First-principles data

rev-vdW-DF2 gives the band of the Si-O stretch of OH bonded to Si (mixed with the motion of the slab's own bonds; the higher in wavenumber of 2 such; one mode per cell) at the reacting site before the step O-H* + Si(nPr)Cl3 → O-Si(nPr)Cl2* + HCl on amorphous SiO₂ surface with 4.1 OH groups per nm² (1.5 nm² cell) (remark: such values missed their lab check in r2SCAN+rVV10; one small patch, and a learned potential made the glass) a harmonic frequency of 933 cm^-1.

r2SCAN+rVV10 predicts that a gain peak (mostly the O-H stretch of hydrogen-bonded OH bonded to two Hf; the highest in wavenumber of 3 such) in the infrared difference spectrum (after less before, reacting groups only, field normal to the surface, 20 cm-1 line width) of the step (O)2HfCl2* + H2O → (O)2HfCl(OH)* + HCl (earlier: HfCl4 binds at O-H and loses Cl as HCl, then the grafted group loses Cl as HCl to another O-H) on hydroxylated m-HfO₂(1̄11) with 2.3 terminal and 2.3 bridging OH groups per nm² (1.3 nm² cell) (remark: such values missed their lab check in r2SCAN+rVV10; the product may have lower forms) has a harmonic frequency of 3641 cm^-1.

PBEsol gives the band of the bend of SiH bonded to three Si (2 modes per cell) at the reacting site after the step SiH3* → SiH* + H2(g) (at two bonded surface atoms (Ge-SiH3 and Ge-H)) on Si(110) surface with all other sites capped by H (1.3 nm² cell) (remark: the product may have lower forms) an intensity-weighted band centre (harmonic) of 587 cm^-1.

r2SCAN gives the carbon–aluminum complex (CSi–AlSi) in β-silicon nitride (P6₃/m) (charge -1, Cs symmetry, local vibrational mode: the 2nd highest of 2, in a phonon gap) (remark: its lab check passed, but had no case like this) a harmonic vibrational frequency of 782 cm^-1 and a harmonic frequency with ¹³C substituted for ¹²C at the defect C atom of 775 cm^-1.